DFT results

TiVGe4 [F222] by optB88-vdW → density of states N(E) averaged over approximately EF ± 0.2 eV 0.459 states/eV per atom
CuPt-ordered InGaP2 [R3m], Sn replacing In, substitution level 1/7 by DFT (PBEsol) → calculated width of the largest electronic gap close to EF 0.687 eV, calculated gap between the highest occupied and lowest unoccupied levels 0.000 eV [measured: undoped Ga0.5In0.5P (CuPt-ordered, R3m): band gap = 1.85 eV (298 K, ordered alloy, smallest gap observed)]
NbMo2 [Fmmm], (010) surface, 9.0 Å film by DFT (PBEsol) → average nearest-neighbour interatomic distance 2.688 angstrom, height difference between the highest and lowest nuclei in the film 6.794 angstrom, minimum interatomic distance 2.652 angstrom
GaAlPAs [Pmm2], Zn replacing Al, substitution level 1/8 by WC (remark: doubtful: it includes the strain energy of another functional's geometry) → substitution energy E_sub 1.2 eV
AuCuSn2(10-10) surface [P-3m1], 11.0 Å slab by DFT (PBEsol) → average nearest-neighbour interatomic distance 2.647 angstrom, height difference between the highest and lowest nuclei in the film 9.375 angstrom, minimum interatomic distance 2.617 angstrom
Sc3InN4 [R-3m] by DFT (PBEsol) → cell parameter a 3.203 angstrom, c-axis lattice parameter 31.05 angstrom
YInSc4AlN7 [Imm2] by DFT (PBE) → mean In–neighbor distance (6 nearest neighbors) 2.316 angstrom
TiSi [Cmmm], (100) surface, 7.3 Å film by DFT (PBEsol) → work function φ 3.9 eV
ZnCdHg8S10 [C222] by Stillinger-Weber (force field) → arithmetic mean of the Voigt and Reuss shear moduli 25.72 GPa, E_VRH 68.58 GPa, highest Γ-point phonon frequency of the simulation cell 410.0 cm⁻¹, E_mix (ref. CdHg4S5 and ZnHg4S5, both I-4m2) 1.265 meV per atom
Sn3S5Se, 2D sheet by revPBE (remark: doubtful) → ionisation energy 6.6 eV
ZrSi2-type HfSi2(001) surface, 7.3 Å slab by PW91 → density of states N(E) averaged over approximately EF ± 0.2 eV 0.372 states/eV per atom
Cd3SSeTe [P3m1], (11-20) surface, 6.6 Å film by HSE06 hybrid DFT → calculated Eg 2.3 eV